Computed values

Compound & Space group & System & Functional & Remark & Net spin moment of the cell [μB] & Largest spin moment on one atom [μB] \\
\hline
Al1 Ga1 P2 & R3m, #160 & Ge substituting for P (GeP) (next to 3 Al and 1 Ga), -2.4% equibiaxial strain in (0001) ∥ cubic {111}, replacing 1 in every 16 & PBE+D3(BJ) & doubtful: the moment doesn't fit the electron count, so bands are partly filled on this k-mesh & 0.556 & 0.240 \\
Hf1 O8 Ti1 Zr2 & I$\bar{4}$2m, #121 & neutral missing Zr atom (VZr), 24 atoms/cell & DFT (PBEsol) & - & 4 & 0.428 \\